Computed values

## one Ga atom on free-standing graphene with a six-atom hole (one ring) whose 6 rim atoms each carry one F
RPBE on r²SCAN+rVV10 geometries results
remark: the same calculation in r2SCAN+rVV10 missed its lab check
energy relative to the free atom (at the transition state for passing through): 0.06 eV
energy relative to an adatom on the pristine sheet (at the transition state for passing through): 0.54 eV